Relaxed structures from a DFT study of a free-standing (100) film of 6 cation layers cut from α-PbO2-type (Pbcn) GeO2; indexed on a 4.3 × 5.3 × 4.8 Å cell, with 3 H2O taken up on each face per 25 Å² cell

They can include metastable forms, forms that only their symmetry keeps from distorting, and reference structures, such as a clean host or a free molecule. Many lattices were held, and may come from another functional. Learned potentials proposed many of the starting structures, and made any amorphous part.

A film (12 Ge, 12 H and 30 O atoms), relaxed in r2SCAN+rVV10:
54
Lattice="4.773 0 0 0 5.3237 0 0 0 32.2" pbc="T T F"
H 3.673 0.042 6.981
O 2.825 0.325 7.339
H 3.026 1.14 7.846
H 2.635 4.94 8.815
O 3.09 2.031 9.454
H 4.482 3.071 9.495
H 0.757 1.407 9.62
H 2.26 2.526 9.557
O 0.678 3.232 9.554
O 0.301 0.542 9.712
O 2.734 4.739 9.792
Ge 3.54 0.856 10.768
Ge 1.152 4.483 10.761
O 1.956 0.645 11.746
O 4.354 4.723 11.761
O 4.393 2.073 11.918
O 2.013 3.276 11.918
Ge 1.178 1.843 12.931
Ge 3.566 3.512 12.925
O 2.755 2.073 13.927
O 0.368 3.28 13.925
O 0.364 0.614 14.077
O 2.749 4.741 14.073
Ge 3.566 0.852 15.078
Ge 1.18 4.501 15.078
O 1.994 0.615 16.081
O 4.38 4.736 16.079
O 4.38 2.074 16.231
O 1.994 3.277 16.229
Ge 1.18 1.838 17.231
Ge 3.566 3.513 17.231
O 2.749 2.078 18.237
O 0.364 3.275 18.233
O 0.368 0.618 18.386
O 2.755 4.734 18.383
Ge 3.565 0.848 19.385
Ge 1.177 4.504 19.379
O 2.013 0.613 20.393
O 4.392 4.734 20.393
O 4.353 2.061 20.55
O 1.958 3.306 20.562
Ge 1.154 1.824 21.544
Ge 3.54 3.515 21.548
O 2.737 2.072 22.521
O 0.309 3.213 22.595
H 0.755 4.086 22.663
H 2.277 5.208 22.725
H 4.481 0.424 22.83
O 0.678 0.576 22.757
O 3.084 4.687 22.861
H 2.573 2.292 23.488
H 2.707 3.837 24.486
O 2.5 3 24.948
H 1.579 3.072 25.219

A film (12 Ge, 12 H and 30 O atoms), relaxed in r2SCAN+rVV10:
54
Lattice="4.773 0 0 0 5.3237 0 0 0 32.3" pbc="T T F"
H 3.681 0.04 6.985
O 2.831 0.325 7.336
H 3.03 1.139 7.845
H 2.634 4.939 8.812
O 3.087 2.03 9.451
H 4.479 3.07 9.493
H 0.754 1.407 9.617
H 2.257 2.525 9.555
O 0.675 3.232 9.551
O 0.299 0.542 9.71
O 2.732 4.738 9.789
Ge 3.537 0.855 10.765
Ge 1.15 4.483 10.759
O 1.953 0.644 11.743
O 4.351 4.723 11.757
O 4.39 2.072 11.914
O 2.01 3.275 11.914
Ge 1.175 1.842 12.927
Ge 3.562 3.511 12.921
O 2.752 2.072 13.923
O 0.365 3.28 13.921
O 0.361 0.614 14.073
O 2.746 4.74 14.069
Ge 3.563 0.851 15.075
Ge 1.177 4.5 15.075
O 1.992 0.615 16.077
O 4.377 4.735 16.075
O 4.378 2.074 16.226
O 1.992 3.277 16.224
Ge 1.178 1.839 17.227
Ge 3.564 3.513 17.226
O 2.747 2.079 18.233
O 0.362 3.276 18.228
O 0.366 0.618 18.38
O 2.753 4.734 18.378
Ge 3.564 0.85 19.38
Ge 1.176 4.504 19.374
O 2.012 0.614 20.388
O 4.391 4.735 20.387
O 4.353 2.061 20.544
O 1.955 3.306 20.559
Ge 1.152 1.821 21.544
Ge 3.539 3.517 21.536
O 2.734 2.077 22.513
O 0.301 3.205 22.592
H 0.756 4.069 22.684
H 2.259 5.188 22.746
H 4.481 0.408 22.808
O 0.677 0.57 22.751
O 3.09 4.693 22.848
H 2.636 2.281 23.49
H 3.035 3.809 24.451
O 2.838 2.997 24.964
H 3.689 2.714 25.315

A film (12 Ge, 12 H and 30 O atoms), relaxed in r2SCAN+rVV10:
54
Lattice="4.773 0 0 0 5.3237 0 0 0 32.3" pbc="T T F"
H 1.32 0.061 7.009
O 1.798 4.61 7.322
H 1.134 4.084 7.807
H 2.531 4.897 8.792
O 3.105 2.03 9.434
H 4.463 3.04 9.485
O 0.659 3.255 9.5
H 0.778 1.396 9.582
H 2.284 2.526 9.555
O 0.315 0.54 9.689
O 2.736 4.743 9.759
Ge 3.542 0.857 10.725
Ge 1.158 4.483 10.748
O 1.963 0.636 11.725
O 4.352 4.717 11.727
O 4.4 2.069 11.889
O 2.014 3.267 11.886
Ge 1.18 1.834 12.904
Ge 3.57 3.504 12.894
O 2.758 2.066 13.897
O 0.372 3.275 13.896
O 0.366 0.606 14.049
O 2.752 4.732 14.044
Ge 3.569 0.844 15.049
Ge 1.183 4.493 15.051
O 1.997 0.608 16.052
O 4.383 4.729 16.051
O 4.383 2.066 16.201
O 1.997 3.269 16.2
Ge 1.183 1.831 17.202
Ge 3.569 3.506 17.202
O 2.752 2.071 18.208
O 0.367 3.268 18.203
O 0.372 0.611 18.355
O 2.759 4.727 18.353
Ge 1.182 4.497 19.349
Ge 3.57 0.842 19.355
O 2.018 0.607 20.363
O 4.397 4.727 20.362
O 4.359 2.054 20.52
O 1.961 3.299 20.535
Ge 1.158 1.814 21.519
Ge 3.545 3.51 21.512
O 2.74 2.07 22.489
O 0.307 3.197 22.568
O 0.683 0.562 22.726
H 0.762 4.061 22.66
H 2.265 5.18 22.724
H 4.487 0.4 22.784
O 3.095 4.686 22.826
H 2.642 2.272 23.466
H 3.039 3.794 24.433
O 2.842 2.98 24.941
H 3.692 2.695 25.291
